First-principles data

compound	space group	case	method	remark	result	experiment
NaHClBr	Cm	+0.75% biaxial strain in the (100) plane	GGA-PBEsol	-	wavenumber of the lowest-lying optical phonon at the Brillouin zone centre (negative if imaginary) 72.02 cm⁻¹; relative permittivity εr (electronic contribution, averaged over directions) 2.578; mean long-wavelength refractive index 1.605	-
Zn2HgMgTe4	R3m	-	GGA-PBEsol	-	wavenumber of the lowest-lying optical phonon at the Brillouin zone centre (negative if imaginary) 22.12 cm⁻¹; basal-plane (⊥ c) lattice thermal conductivity at room temperature 2.516 W/(m K)	-
InBiTe2	R3m	-	r²SCAN	-	wavenumber of the lowest-lying optical phonon at the Brillouin zone centre (negative if imaginary) 47.86 cm⁻¹; orientation-averaged phonon thermal conductivity at room temperature 0.712 W/(m K); basal-plane (⊥ c) lattice thermal conductivity at room temperature 0.904 W/(m K); κl,avg (300 K, no isotope scattering) 0.713 W/(m K)	-
BeZnSi2As4	I-4	-	PET-MAD-S 1.6 (machine-learned potential)	-	wavenumber of the lowest-lying optical phonon at the Brillouin zone centre (negative if imaginary) 103.6 cm⁻¹; orientation-averaged phonon thermal conductivity at room temperature 40.85 W/(m K); basal-plane (⊥ c) lattice thermal conductivity at room temperature 42.49 W/(m K); c-axis component of the lattice thermal conductivity tensor at room temperature 37.59 W/(m K); κl,avg (300 K, no isotope scattering) 42.87 W/(m K)	-
SnNa2MgTe4	I-4	on the lattice of MgAg2SnTe4	GGA-PBEsol	-	wavenumber of the lowest-lying optical phonon at the Brillouin zone centre (negative if imaginary) -41.29 cm⁻¹	-
Mo2TiSiC4	P3m1	-	SevenNet-l3i5 (machine-learned potential)	doubtful: it relaxed to a cell whose proportions differ from the given one's by over 8%	wavenumber of the lowest-lying optical phonon at the Brillouin zone centre (negative if imaginary) 84.32 cm⁻¹	-
Au2MoZr3	P4/mmm	-	PET-OMat-S (machine-learned potential)	-	wavenumber of the lowest-lying optical phonon at the Brillouin zone centre (negative if imaginary) 44.31 cm⁻¹	-
Ga4NP2As	R3m	-	r²SCAN	-	wavenumber of the lowest-lying optical phonon at the Brillouin zone centre (negative if imaginary) 60.08 cm⁻¹	-
Al6InP6As	R3m	on the lattice of GaAl6P6As	r²SCAN	-	wavenumber of the lowest-lying optical phonon at the Brillouin zone centre (negative if imaginary) 42.90 cm⁻¹	-
NiGeF6	R-3	-	r²SCAN	-	wavenumber of the lowest-lying optical phonon at the Brillouin zone centre (negative if imaginary) 146.4 cm⁻¹	-
CdBaH2O2At2	Cm	-	r²SCAN	-	wavenumber of the lowest-lying optical phonon at the Brillouin zone centre (negative if imaginary) 30.13 cm⁻¹	-
Ca2AuAs	Fm-3m	-	r²SCAN	-	wavenumber of the lowest-lying optical phonon at the Brillouin zone centre (negative if imaginary) 67.82 cm⁻¹	-
TaNO	C2/m	-1.6% biaxial strain in the (001) plane	r²SCAN	-	wavenumber of the lowest-lying optical phonon at the Brillouin zone centre (negative if imaginary) 82.52 cm⁻¹; relative permittivity εr (electronic contribution, averaged over directions) 6.664; mean long-wavelength refractive index 2.582	-
LiAu3	P4/mmm	on the lattice of Au3Zn	GGA-PBEsol	-	wavenumber of the lowest-lying optical phonon at the Brillouin zone centre (negative if imaginary) 60.31 cm⁻¹	-
Co2Yb	Fd-3m	+3% biaxial strain in the (001) plane, other dimensions held	r²SCAN	-	wavenumber of the lowest-lying optical phonon at the Brillouin zone centre (negative if imaginary) 101.0 cm⁻¹	-
Al3In3P5As	Cm	-	HSE06	-	wavenumber of the lowest-lying optical phonon at the Brillouin zone centre (negative if imaginary) 60.13 cm⁻¹	-
Si3CGe2	I-4m2	-	r²SCAN	-	wavenumber of the lowest-lying optical phonon at the Brillouin zone centre (negative if imaginary) 100.8 cm⁻¹	-
Ba2LaNbO6	C2/m	-1% uniaxial strain along [100]	PET-MAD-S 1.6 (machine-learned potential)	-	wavenumber of the lowest-lying optical phonon at the Brillouin zone centre (negative if imaginary) 48.97 cm⁻¹	-
ordered Ga0.2Al0.8P	I-4m2	on the lattice of GaAl4As5	GGA-PBEsol	-	wavenumber of the lowest-lying optical phonon at the Brillouin zone centre (negative if imaginary) 86.61 cm⁻¹; relative permittivity εr (electronic contribution, averaged over directions) 9.191; mean long-wavelength refractive index 3.032; optical anisotropy Δn (ne − no) -0.011	-
wurtzite MgSe	P63mc	+1.5% biaxial strain in the (11-20) plane, other dimensions held	GGA-PBEsol	-	wavenumber of the lowest-lying optical phonon at the Brillouin zone centre (negative if imaginary) 56.04 cm⁻¹; relative permittivity εr (electronic contribution, averaged over directions) 4.756; mean long-wavelength refractive index 2.181	unstrained MgSe (phase not stated): refractive index = 2.42 (at 589 nm); unstrained MgSe (rock salt, Fm-3m): electronic permittivity = 5.9
VAg3SSe3	R3m	-	HSE06	-	wavenumber of the lowest-lying optical phonon at the Brillouin zone centre (negative if imaginary) 34.82 cm⁻¹	-
B19 IrW	-	+1.5% biaxial strain in the (100) plane	PET-OMat-S (machine-learned potential)	-	wavenumber of the lowest-lying optical phonon at the Brillouin zone centre (negative if imaginary) 83.14 cm⁻¹	-
ordered Mg0.75Hg0.25Te	P-43m	+3% uniaxial strain along [001]	WC	-	wavenumber of the lowest-lying optical phonon at the Brillouin zone centre (negative if imaginary) 30.64 cm⁻¹	-
Al4AuMg	C2/m	-	EAM (force field)	-	wavenumber of the lowest-lying optical phonon at the Brillouin zone centre (negative if imaginary) 52.14 cm⁻¹	-